ScNi2AsO6 (#146) by r2SCAN+U shifted to the HSE06 gap -> n_⊥c (λ = 589 nm) 2.07, c-axis refractive index at 589 nm 2.05
Nb15Ti (#221) by r2SCAN meta-GGA -> computed bandgap 0.00 eV
Al4MnCr (#123) by r2SCAN meta-GGA -> imaginary part of the dielectric constant due to interband transitions at 3 eV 24, imaginary part of the dielectric constant due to interband transitions at 5 eV 12
Bi2PtMg6 (#189) by r2SCAN meta-GGA -> ρλ along the worst axis 21.5 ×10⁻¹⁶ Ω m²
Y12Co6Al (Im-3) by r2SCAN+SOC -> orbital moment μ_L of Y for spins parallel to the a axis -0.004 Bohr magnetons, orbital moment μ_L of Co for spins parallel to the a axis 0.047 Bohr magnetons
Mn3FeP4O16 (#6) by HSE06 hybrid DFT -> computed bandgap 2.76 eV
Zn11RhY (#12) by r2SCAN meta-GGA -> computed bandgap 0.00 eV
HfCoBr6 (#163) by r2SCAN+U+rVV10 -> m* of holes parallel to the (001) plane 2.8 mₑ, effective hole mass along the crystallographic c axis 20 mₑ
CrNa5Cl8 (#65) by HSE06 hybrid DFT -> computed bandgap 4.24 eV
C16H14FeN6S4 (#2) by r2SCAN+rVV10 -> VB effective density of states at 300 K 4.6e+20 cm⁻³, energy separation to the next valence band of the same spin 1.82 eV, absolute energy difference between the majority- and minority-spin VBMs 1.04 eV
NpFr3F7 (#8) by r2SCAN+U -> V/N 25.8 Å^3/atom
Bi2Sc2Ba (#139) by r2SCAN+rVV10 -> unscreened Drude ħω_p 2.36 eV, smallest principal Drude plasma energy ħω_p 2.20 eV, lowest-energy plasmon 11.06 eV, percentage of solar radiation absorbed by an opaque slab 65 %, fraction of daylight transmitted by a 10-nm-thick film 43 %, bandwidth of hyperbolic dispersion 0.00 eV